- (110) B2 CoFe surface [Pm-3m, cubic], 11.9 Å film: DFT-LDA net magnetic moment 2.21 μB per atom